Calculated properties

When the band of the Hf-N stretch of NH bonded to Hf and Si (one mode per cell) at the reacting site after the step N-H* + HfCl4 → N-HfCl3* + HCl on Si(100)-(2×1), with one NH2 and one H on each dimer, and every NH2 on the same side of the row (1.2 nm² cell) is calculated with rev-vdW-DF2 (remark: not checked against measurements; the product may have lower forms), the infrared intensity (per cell, field normal to the surface) is 0.2 km/mol.